tetragonal ordered Li₃Sb₀.₅As₀.₅ in I4₁/amd, #141 was studied in r2SCAN, where its net magnetization equals 0.00 μ_B/atom.
Within a search for hops corrected in HSE06 (with a learned potential, which alone relaxed some or all structures), cubic ordered Ga₀.₃₇₅Al₀.₆₂₅N in I4̄3m, #217 (ion: Cu, by: interstitial, directions: 1) is found to have a HSE06-calculated migration energy Em of Cu_i along the easiest route of 1.86 eV.
rhombohedral Cu₃Zr₈N₁₂ in R3̄m, #166 was studied in PBEsol, where its rigidity modulus equals 40 GPa and its Young's modulus equals 111 GPa.
tetragonal CsKNa₂Li₁₂Si₄O₁₆ in I4/m, #87 was studied in r2SCAN, where its rigidity modulus equals 43 GPa and its Young's modulus equals 108 GPa.
Within r2SCAN+rVV10, tetragonal Cs₄TeO₅ in I4, #79 is found to have a mean atomic volume of 22.9 Å³/atom.
tetragonal Ce₃Pd₂O₈ in I4/mmm, #139 was studied in r2SCAN, where its K0 equals 171 GPa.
Within r2SCAN, the (001) surface of CsBaSr2Ge4 in Pmmn is found to have an E_surf of 0.15 J m-2.
KYCd2S4 in R3m was studied in r2SCAN+rVV10, where its net magnetization equals 0.00 μ_B/atom.
orthorhombic Tl₃VO₄ in Imm2, #44 was studied in HSEsol, where its net magnetization equals 0.00 μ_B/atom.
rhombohedral Li₃ThSnAs₃ in R3̄m, #166 was studied in HSEsol, where its mean atomic volume equals 21.4 Å³/atom.
LiMg2AlTeSe3 in Pmn21 was studied in r2SCAN+rVV10, where its rigidity modulus equals 17 GPa and its Young's modulus equals 44 GPa.
Within r2SCAN, orthorhombic Ba₃O in C222₁, #20 is found to have an enthalpy of formation of -1.25 eV/atom.
the (110) cubic Ca₃GaO surface in Pm3̄m, #221 was studied in r2SCAN, where its work function Φ equals 2.38 eV.
monoclinic VP₂O₆ in C2/c, #15 was studied in r2SCAN, where its K0 equals 89 GPa.
rhombohedral HgCdIn₆Ge₆Sb₂O₂₈ in R3̄m, #166 was studied in HSE06, where its calculated SOC-corrected band gap equals 2.22 eV.
Within optB86b-vdW, tetragonal YGeTe in P4/nmm, #129 is found to have an enthalpy of formation of -0.98 eV/atom.
monoclinic Hg₂Br₃F in C2/m, #12 was studied in r2SCAN+rVV10, where its net magnetization equals 0.00 μ_B/atom.
Within r2SCAN, monoclinic AgCO₂ in P2₁/c, #14 is found to have a net magnetization of 0.00 μ_B/atom.
rhombohedral HfBe₄C₃ in R3̄m, #166 was studied in r2SCAN, where its mean atomic volume equals 8.3 Å³/atom.
orthorhombic Ba₂PdH₄ in Pnma, #62 was studied in DD-RSH-CAM with spin-orbit coupling, where its calculated bandgap energy equals 2.21 eV.
Within revTPSS, tetragonal TaW₈ in I4/mmm, #139 is found to have a mass per unit volume of 19.25 g cm⁻³ and a density of states at the Fermi energy of 0.36 per eV per atom.
TiSe3 in P21/m was studied in rev-vdW-DF2, where its mean atomic volume equals 21.3 Å³/atom.
Within r2SCAN+rVV10, harmonic, rhombohedral Ba₃GeO in R3̄c, #167 is found to have a r2SCAN frequency of the lowest optical mode at Γ (negative values denote imaginary frequencies) of 12 cm⁻¹, a frequency of the top phonon branch at Γ at the r2SCAN level, ignoring LO-TO splitting of 303 cm⁻¹, a r2SCAN frequency of the softest cell-doubling mode (imaginary shown as negative) of 25 cm⁻¹, a r²SCAN minimum phonon frequency (negative if imaginary, otherwise set to 0) of 0 cm⁻¹, a maximum phonon frequency (r2SCAN) of 312 cm⁻¹ and a mean phonon wavenumber at the r²SCAN level of 116 cm⁻¹.
the (111) cubic VW surface in Fd3̄m, #227 was studied in PBEsol, where its E_surf equals 3.39 J m-2.